| Formula | Symmetry | Theory | Mean Bader charge on carbon atoms [e] | Mean Bader charge on hydrogen atoms [e] | Mean Bader charge on sulfur atoms [e] |
|---|---|---|---|---|---|
| C4H6S3 | P21/c, No. 14 | r²SCAN+rVV10 | -0.22 | 0.06 | 0.17 |